non-crystalline InGaZnO4 formed by cooling at 270 kelvin per picosecond, Ga atom (bonded to 4 O; 3.21 Å from the defect) at an O vacancy (charge 0; the missing O was bonded to 2 In and 1 Ga; nearest metals Ga at 1.7 Å, In at 2.0 Å, In at 2.5 Å, Zn at 2.9 Å and In at 3.0 Å) | r2SCAN (remark: not checked against measurements; a learned potential made the glass; with the core hole its sign may differ) | ΔEB(Ga 1s, initial state) with respect to the pristine-film Ga average 0.14 eV | Ga 1s binding energy shift without final-state effects, relative to the same atom in the absence of the defect 0.03 eV